When the ruthenium palladium arsenide RuPdAs6 in No. 201 is calculated with DFT (r2SCAN), the mass density is 6.98 g/cc, the energy relative to the most stable decomposition products is -33 meV atom⁻¹, the cohesive energy (E_coh) is 3.78 eV per atom and the DOS at E_F is 0.02 per eV per atom.

When the ruthenium phosphide RuP3 in No. 204 is calculated with DFT (r2SCAN), the mass density is 4.97 g/cc, the energy relative to the most stable decomposition products is 172 meV atom⁻¹, the cohesive energy (E_coh) is 4.55 eV per atom and the DOS at E_F is 0.69 per eV per atom.